| Crystal | System | Functional | Remark | Log10 of the reaction probability per collision from the gas (300 °C, if the layer doesn't block it) |
|---|---|---|---|---|
| MoO₂Cl₂* → MoO₂Cl* + Cl* on Mo(110) already carrying 3.6 × 10¹⁴ C₂H₅/cm² | surface cell area 1.12 nm² | harmonic transition-state theory on r2SCAN+rVV10//rev-vdW-DF2 | the same calculation in rev-vdW-DF2 missed its lab check on clean surfaces' barriers; no saddle, and the path may rise further; may be too fast, as any rise to the separated fragments isn't counted | 0.0 |